Simulation summary

compound; space group; method; result
2H-AgFeO2; -; r2SCAN+U; "shear modulus G 41 GPa; Young modulus 112 GPa"
InSiS3; P-31m; HSE06 with spin-orbit coupling; computed VBM–CBM gap 2.1 eV
half-Heusler LiMgSb; F-43m; DFT (r2SCAN); "shear modulus G 29 GPa; Young modulus 71 GPa"
Sc6GeS3 (100); P21/m; DFT (r2SCAN); surface energy γ 1.1 J m⁻²